Computed values

1. hexagonal SiC (P63/mmc): r2SCAN (remark: doubtful: it includes the strain energy of another functional's geometry) energy difference ΔE with respect to the R3m phase 861.3 meV atom⁻¹